Calculated properties

When Y substituting for Ca in SrCaPI (R3m) (1 in 7) is calculated with HSE06, the calculated max. energy gap near EF is 2.195 eV and the calculated energy of the lowest unoccupied state relative to the highest occupied state is 0.000 eV.